First-principles data

[LDA] trigonal CaTlO6Br (P312): Hill shear modulus = 38.39 GPa, VRH Young's modulus = 101.7 GPa, elastic stiffness c11 = 195.9 GPa, elastic stiffness c12 = 121.4 GPa, elastic stiffness c13 = 51.53 GPa